First-principles data

Formula & Case & Functional & Remark & Quadrupole coupling eQVzz/h of ¹¹⁵In [MHz] & Field-gradient asymmetry η & Net spin on the atom (in its Voronoi cell) [electrons] & Net s spin on the atom (in its PAW sphere) [electrons] & Net p spin on the atom (in its PAW sphere) [electrons] & Net d spin on the atom (in its PAW sphere) [electrons] \\
\hline
bixbyite indium(III) oxide & substitutional Ga on the In site next to substitutional Mg on the In site, charge 0, spin 1/2, on the In site with 6 O at a mean 2.18 Å and the In site with 6 O at a mean 2.19 Å, about C1 symmetry, nucleus: In with 5 O at 2.11 to 2.20 Å, 2.57 Å from the atom with the most spin & HSE06 hybrid DFT & a lower, rearranged state exists & -138 & 0.55 & -0.004 & -0.008 & -0.006 & 0.006 \\